Crystal  Case  Functional  Remark  ΔE_mix vs. isostructural 2D SnGeSe4 and 2D SnGeTe4 [meV atom⁻¹]
ordered Sn0.5Ge0.5Te1.5Se0.5  isolated sheet  PBE  doubtful: the cell and its end members may not have kept one structure  21.34